First-principles data

Pd2OF2 (space group P1); r2SCAN; average net Bader charge per Pd atom 1.02 e; average net Bader charge per O atom -0.80 e; average net Bader charge per F atom -0.62 e